First-principles data

Task: estimate the HSEsol result for a two-dimensional (2D) nanosheet of AlBr3 (aluminium tribromide) (on the lattice of IrBr3).
Answer: E_vac − E_VBM 7.88 eV

Task: estimate the GGA-PBE result for a two-dimensional (2D) nanosheet of ordered Sn0.5Ge0.5Se0.5Te0.5 (+1.6% uniaxial strain in its plane, at right angles to a shortest lattice vector, other dimensions held) (remark: doubtful).
Answer: E_vac − E_VBM 3.97 eV

Q: What does LDA give for a two-dimensional (2D) nanosheet of TlI (thallium monoiodide) (+0.5% biaxial strain in its plane)?
A: The E_vac − E_VBM is 5.29 eV.

Q: What does GGA-PBEsol give for a two-dimensional (2D) nanosheet of Bi3SbTe6 (+2% uniaxial strain along a shortest lattice vector)?
A: The E_vac − E_VBM is 5.29 eV.

Task: estimate the GGA-PBE result for a sheet of ZrSe2.
Answer: E_vac − E_VBM 5.62 eV

Q: What does LDA give for a two-dimensional (2D) nanosheet of ordered MoS1.5Se0.5 (remark: doubtful)?
A: The E_vac − E_VBM is 6.19 eV.

Q: What does r2SCAN+D3(BJ)-ATM give for a two-dimensional (2D) nanosheet of GaSe (gallium monoselenide) (-1.5% uniaxial strain in its plane, at right angles to a shortest lattice vector)?
A: The E_vac − E_VBM is 6.07 eV.

Q: What does rVV10 give for a two-dimensional (2D) nanosheet of In3AlGa2Se6 (remark: doubtful)?
A: The E_vac − E_VBM is 6.19 eV.

Q: What does PW91 give for a two-dimensional (2D) nanosheet of SnPtS4 (+2% biaxial strain in its plane)?
A: The E_vac − E_VBM is 6.30 eV.

Task: estimate the GGA-PBE result for a two-dimensional (2D) nanosheet of AuCl (aurous chloride) (-1% biaxial strain in its plane).
Answer: E_vac − E_VBM 5.81 eV

Task: estimate the r²SCAN result for a two-dimensional (2D) nanosheet of HfSnS2Se2 (remark: doubtful).
Answer: E_vac − E_VBM 6.32 eV

Task: estimate the PBE+U result for a two-dimensional (2D) nanosheet of ZnCl2 (zinc(II) chloride).
Answer: E_vac − E_VBM 8.01 eV

Task: estimate the PBE+SOC result for a sheet of WMoSe4 (+0.5% biaxial strain in its plane).
Answer: E_vac − E_VBM 5.05 eV

Task: estimate the GGA-PBE result for a two-dimensional (2D) nanosheet of ordered Ta0.5Nb0.5SeSI2 (+1.5% uniaxial strain in its plane, at right angles to a shortest lattice vector).
Answer: E_vac − E_VBM 5.04 eV

Q: What does GGA-PBE give for a two-dimensional (2D) nanosheet of ordered Hf0.75Ti0.25Se2?
A: The E_vac − E_VBM is 5.47 eV.

Task: estimate the LDA result for a two-dimensional (2D) nanosheet of SnPtSe4.
Answer: E_vac − E_VBM 5.68 eV

Q: What does RPBE give for a two-dimensional (2D) nanosheet of BiSb3S6 (remark: doubtful: it relaxed to a cell whose proportions differ from the given one's by over 8%)?
A: The E_vac − E_VBM is 6.12 eV.

Task: estimate the r2SCAN+D4 result for a two-dimensional (2D) nanosheet of Bi5SbS9 (remark: doubtful).
Answer: E_vac − E_VBM 6.38 eV

Task: estimate the LDA result for a sheet of AuHO2 (-1.5% uniaxial strain along a shortest lattice vector) (remark: doubtful).
Answer: E_vac − E_VBM 6.21 eV

Q: What does GGA-PBE give for a two-dimensional (2D) nanosheet of MoSSe (+2% biaxial strain in its plane) (remark: doubtful)?
A: The E_vac − E_VBM is 5.03 eV.

Task: estimate the revPBE+D3(BJ) result for a two-dimensional (2D) nanosheet of CaCl2 (calcium dichloride) (+2.4% biaxial strain in its plane).
Answer: E_vac − E_VBM 8.04 eV

Task: estimate the BLYP result for a sheet of InGaSSe (remark: doubtful).
Answer: E_vac − E_VBM 5.80 eV

Q: What does HSE give for a two-dimensional (2D) nanosheet of MnCl2 (manganous chloride) (remark: not the ground state)?
A: The E_vac − E_VBM is 7.61 eV.

Task: estimate the optB88-vdW result for a two-dimensional (2D) nanosheet of ZrPtS2Se2 (remark: doubtful).
Answer: E_vac − E_VBM 5.72 eV